Simulation summary

When randomly distributed B_Si substitutional defects in WSi2 [I4/mmm] (Si-site fraction 9%, overall site fraction 5.8/100) is calculated with DFT (PBEsol), the closest B···B contact is 2.05 angstrom, the shortest B–W distance is 2.37 angstrom, the shortest B–Si distance is 2.41 angstrom, the closest W···W contact is 3.02 angstrom, the shortest W–Si distance is 2.48 angstrom and the closest Si···Si contact is 2.53 angstrom.

We ran DFT (PBEsol) on a random distribution of interstitial boron in Ti [P6_3/mmc] (defect-to-lattice-site ratio 12.0:100) (remark: the lattice partly rebuilt itself on relaxing; a cell changed shape, which a film might not allow) and found that its closest B···B contact is 2.69 angstrom, its shortest B–Ti distance is 2.10 angstrom and its closest Ti···Ti contact is 2.43 angstrom.

When randomly distributed B_Si substitutional defects in MoSi2 [I4/mmm] (Si-site fraction 5%, overall site fraction 3.2/100) is calculated with DFT (PBEsol), the closest B···B contact is 2.76 angstrom, the shortest B–Mo distance is 2.47 angstrom, the shortest B–Si distance is 2.39 angstrom, the closest Mo···Mo contact is 3.10 angstrom, the shortest Mo–Si distance is 2.51 angstrom and the closest Si···Si contact is 2.53 angstrom.

When randomly distributed B_N substitutional defects in HfN [Fm-3m] (N-site fraction 6%, overall site fraction 2.9/100) is calculated with DFT (PBEsol), the closest B···B contact is 3.20 angstrom, the shortest B–N distance is 3.18 angstrom, the shortest B–Hf distance is 2.25 angstrom, the closest N···N contact is 3.11 angstrom, the shortest N–Hf distance is 2.23 angstrom and the closest Hf···Hf contact is 3.14 angstrom.